First-principles data

W$_{2}$Mo$_{3}$S$_{6}$Se$_{4}$ in No. 8, sheet, 2 monolayers | EV93 | valence band maximum below the vacuum level 4.9 eV
Sc$_{3}$BSn in No. 166, substitutional Pb impurity at the Sn site, 1/7 substitution | DFT-r2SCAN | cell length a 6.579 Å | c 8.054 Å | ⟨d$_{NN}$⟩ (dopant site, 12-fold coordination) 3.300 Å | relative change in volume per atom 0.220 %
Ge$_{7}$Sb in No. 160 | DFT-r2SCAN | formation energy per atom 0.4 eV atom⁻¹
Ti$_{4}$CuGaN$_{2}$ in No. 187 | PBEsol+DMFT | max. long-lived d moment (PM state) 0.116 μB | maximum instantaneous local moment of a d shell 1.551 μB
Fe$_{4}$Pt$_{4}$Ni in No. 139, (100) surface, d$_{slab}$ = 8.1 Å | HISS (remark: doubtful: it includes the strain energy of another functional's geometry) | surface energy 2.1 J/m2
GdCrO$_{4}$ zircon, (110) surface, d$_{slab}$ = 5.1 Å | HSE12s | maximum atom-resolved spin moment 6.943 μB
In$_{4}$Sn$_{3}$O$_{12}$ in No. 1, substitutional Ga impurity at the In site (site 3 of 4), 1/8 substitution | DFT (LDA) (remark: doubtful: it includes the strain energy of another functional's geometry) | ΔE$_{sub}$ -0.4 eV
HfTi4N4 in I4/m, (001) surface, 4.2 Å film | EV93 | work function 2.2 eV